First-principles data

compound & space group & method & remark & near-Fermi-level density of states (DOS, window half-width ≈ 0.4 eV) [states/eV per atom] \\
\hline
MgCd$_3$Ti$_4$Bi$_4$ & Amm2, no. 38 & r2SCAN & doubtful & 0.558 \\